First-principles data

We ran PBEsol on HSE06 geometries on Ga on N's site in wurtzite GaN in P63mc (charge +3, spin 1/2, about Cs symmetry, nucleus: Ga with 3 N at 1.89 Å, 3.38 Å from the atom with the most spin) (remark: this charge is never the stable one; the isotropic part lacks core polarization) and found that its ⁶⁹Ga isotropic hyperfine coupling is 54.8 MHz and its b(⁶⁹Ga) (axial hf term, A∥ = a + 2b) is 8.46 MHz. When Va(Ga) in monoclinic gallium oxide (charge -1, spin 1, on the Ga site with 4 O at a mean 1.84 Å, about C2h symmetry, nucleus: Ga with 6 O at 1.97 to 2.03 Å, part of the defect, 3.72 Å from the atom with the most spin) is calculated with r2SCAN on HSE06 geometries (remark: the isotropic part lacks core polarization; in a test radical the isotropic part was over 25% off the all-electron value), the ⁶⁹Ga isotropic hyperfine coupling is -4.48 MHz and the b(⁶⁹Ga) (axial hf term, A∥ = a + 2b) is 0.38 MHz.